Computed values

With DFT (LDA), we obtain for a (10-10) slab of NiAs-type chromium antimonide (6.8 Å film) a total magnetic moment per atom of 1.49 μB per atom.

With DFT-HSE06, we obtain for BaEu3O4 in Pm-3m a total magnetic moment per atom of 2.62 μB per atom.

With r2SCAN+rVV10, we obtain for a (11-20) slab of iron palladium silicide (FePdSi4) in R-3m, No. 166 (3.8 Å film) a total magnetic moment per atom of 0.23 μB per atom.

With revPBE, we obtain for an atomically thin sheet of 1T-chromium ditelluride in P-3m1, No. 164 (1 layer) a total magnetic moment per atom of 0.80 μB per atom.

Calculations on NbCrN2 in P3m1 with optB86b-vdW yield a total magnetic moment per atom of 0.36 μB per atom.

With DFT-PBEsol, we obtain for L11 NiCu a total magnetic moment per atom of 0.04 μB per atom.

Calculations on a (11-20) slab of intermetallic Fe3CoPtNi in P3m1, No. 156 (6.0 Å film) with DFT (LDA) (remark: doubtful) yield a total magnetic moment per atom of 1.80 μB per atom.

With AM05, we obtain for hafnium niobium titanium oxide (HfNbTi2O8) in P422, No. 89 a total magnetic moment per atom of 0.08 μB per atom.

With DFT (LDA), we obtain for HfTi2VO8 in P2 a total magnetic moment per atom of 0.08 μB per atom.

Calculations on manganese nickel oxide (Mn2NiO3) in P-3m1, No. 164 with DFT-PBEsol yield a total magnetic moment per atom of 1.74 μB per atom.

With DFT-PBE, we obtain for a (11-20) slab of intermetallic CoCu in P-6m2, No. 187 (7.4 Å film) a total magnetic moment per atom of 0.81 μB per atom.

Calculations on a sheet of Ni2Cl3Br in C2/m (2 layers) with DFT-PBE yield a total magnetic moment per atom of 0.67 μB per atom.

With DFT-PBEsol, we obtain for the (110) surface of Co in Fm-3m (4.9 Å film) a total magnetic moment per atom of 1.69 μB per atom.

Calculations on a (110) slab of iron monoaluminide in Pm-3m, No. 221 (4.0 Å film) with DFT (LDA) yield a total magnetic moment per atom of 0.92 μB per atom.

With HSEsol, we obtain for Ag1 Cr1 S1 Te1 in Cm, No. 8 a total magnetic moment per atom of 0.75 μB per atom.

Calculations on a (11-20) slab of intermetallic CoAg in R-3m, No. 166 (4.1 Å film) with DFT-PBE yield a total magnetic moment per atom of 0.93 μB per atom.